First-principles data

In experiments on Ni3Mn (Pm-3m), a = 3.59 Å (L1_2). According to DFT-PBE, L12 Ni3Mn has a density of 8.461 g/cm³, a mean distance to the nearest neighbour of 2.521 Å, a lattice constant a of 3.566 Å and a mean distance from the Mn site to its 12 nearest neighbours of 2.521 Å. According to PBE+D3(BJ), InB7N6P2 in Cm has a density of 3.196 g/cm³, a mean distance to the nearest neighbour of 1.563 Å, a lattice constant a of 28.98 Å, a lattice constant b of 2.700 Å, a lattice constant c of 4.482 Å and a β of the conventional cell of 94.25 °.